[harmonic transition-state theory on rev-vdW-DF2] *MoO(NH3)Cl2 → *MoOCl2 + *NH3 on β-Mo2N(001) (Mo/N-terminated) (remark: this method missed its lab check on barriers): log10 of the forward rate coefficient in s⁻¹ at 200 °C = 6.4, log10 of the forward rate coefficient in s⁻¹ at 300 °C = 7.4, log10 of the forward rate coefficient in s⁻¹ at 400 °C = 8.1
[HISS] oxygen vacancy (V_O) in a-InGaZnO4, over 64 sampled electron-trap-capable sites, EC − EF = 0 eV (remark: a learned potential made the glass; not checked against measurements): sites stable in the 0 charge state, as a share of all sites = 69 %, sites stable in the +2 charge state, as a share of all sites = 31 %
[transition-state theory on r2SCAN+rVV10] clean (100)-oriented TiN surface, reaction Ru(chd)(CO)3 → Ru(chd)(CO)2* + CO* (Ru(chd)(CO)3 = tricarbonyl(1,3-cyclohexadiene)ruthenium) at a full inhibitor layer of butanethiol (bound by BuSH → C4H9S* + ½ H2; 5.6 per nm²), cell footprint 1.78 nm², gas pressure set to 10 Pa (remark: not checked against measurements; from a constrained structure, not a true saddle; its electronic state is in doubt; the final products' energy is unknown; the reference layer relaxed to a lower form; with estimated vibrations): log10 of the net rate per site in s⁻¹ at 150 °C, ignoring competing reactions = -79.2, log10 of the net rate per site in s⁻¹ at 250 °C, ignoring competing reactions = -64.6, log10 of the net rate per site in s⁻¹ at 350 °C, ignoring competing reactions = -54.7
[rev-vdW-DF2] MoCp(CO)2 adsorbed on Mo(110): shortest bond between an Mo atom of the adsorbate and an Mo atom of the surface = 2.60 angstrom, d(C_ads–Mo_surf), shortest = 2.15 angstrom, d(O_ads–Mo_surf), shortest = 2.14 angstrom, largest Mo-C bond length inside the adsorbate = 2.37 angstrom, C–C bond distance in the adsorbate = 1.43 angstrom, C–O bond distance in the adsorbate = 1.36 angstrom
[ωB97M-V//ωB97X-D3(BJ)] the gas-phase dissociation MgCl(OMe)⁺ → MgCl + OCH3⁺ (rearranged) (remark: not checked against measurements): fragmentation energy at 0 K = 1.75 eV
[scalar-relativistic r2SCAN] isolated K⁰–Ca⁰ atom pair, lowest state found, referenced to the free atoms (remark: not checked against measurements): energy relative to the separated atoms at R = 1.8 Å = 7.490 eV, energy relative to the separated atoms at R = 2 Å = 4.328 eV, energy relative to the separated atoms at R = 2.2 Å = 2.669 eV, energy relative to the separated atoms at R = 2.4 Å = 1.743 eV, energy relative to the separated atoms at R = 2.6 Å = 1.158 eV, energy relative to the separated atoms at R = 2.8 Å = 0.761 eV
[transition-state theory on optB88-vdW//r2SCAN+rVV10] clean (110) surface of tungsten, reaction HfCpCl3 → Hf(C5H5)Cl2* + Cl* (HfCpCl3 = trichloro(cyclopentadienyl)hafnium) at a full inhibitor layer of acetylacetone (enol) (bound by Hacac → C5H7O2* + ½ H2; 2.7 per nm²), cell footprint 1.48 nm², gas pressure set to 10 Pa (remark: not checked against measurements; from a constrained structure, not a true saddle; the product can fall back, so it assumes a further step that takes 1 s; with estimated vibrations): log10 of the net rate per site in s⁻¹ at 150 °C, ignoring competing reactions = -28.4, log10 of the net rate per site in s⁻¹ at 250 °C, ignoring competing reactions = -25.8, log10 of the net rate per site in s⁻¹ at 350 °C, ignoring competing reactions = -24.0
[harmonic transition-state theory on r2SCAN+rVV10//rev-vdW-DF2] the reaction CHCHCHCHCH* + O* → CHCHCHCHC* + OH* on Ru(10-11) (remark: the same calculation in rev-vdW-DF2 missed its lab check on barriers): log₁₀(k1/s⁻¹), forward step, per site with θ = 1 for each adsorbed reactant, T = 200 °C = -0.8, log₁₀(k1/s⁻¹), forward step, per site with θ = 1 for each adsorbed reactant, T = 300 °C = 1.6, log₁₀(k1/s⁻¹), forward step, per site with θ = 1 for each adsorbed reactant, T = 400 °C = 3.4, common logarithm of the rate constant of the back reaction in s⁻¹ per site, at 300 °C and unit coverages = 0.3
[ωB97M-V//r2SCAN+rVV10] MoCl5 adsorbed on bare monoclinic HfO2(-111), coverage 0.76 per nm², reacted: split into MoCl4 (on Hf and O) and Cl (on Hf), 1 Mo-Cl bond opened (remark: not checked against measurements; other products may be lower): E_ads for reactive adsorption from the gas phase (negative if exothermic) = -5.19 eV
[DFT-PBEsol] germanium impurity at the CSL Σ5 (210)[001] symmetric tilt boundary in fcc copper, area per solute atom of 0.86 nm² (remark: only its sign in r2SCAN was checked against measurements): Rice-Wang embrittlement energy per solute atom, signed negative for embrittlers and positive for cohesion enhancers, solute at its lowest-energy site on either fracture surface = -0.51 eV
[DFT-r2SCAN] wurtzite GaN doped with 41.7% Sc on the cation sites, (0001) thin film, +1% epitaxial strain, one Ga28Sc20N48 SQS supercell, lowest unconstrained path found for ferroelectric switching of 48 f.u. (remark: not checked against measurements): ferroelectric switching energy barrier = 67.1 meV per formula unit
[DFT-PBEsol] Co (P63/mmc), free-standing 0.43 nm thick (10-10) film, 4 atomic layers, both faces Co-terminated and cut 0.71 Å above the next layer, 300 K, current along [1-210] (remark: not checked against measurements): ballistic Landauer conductance per width = 8.26 G₀/nm, specific ballistic conductance Gb/A = 1.51 ×10¹⁵ S/m², ballistic conductance per area normalized to the bulk value = 1.35, ratio of electrical conductivity to that of the bulk for a common constant relaxation time = 1.34, percentage of ballistic conductance carried by majority-spin electrons = 39 %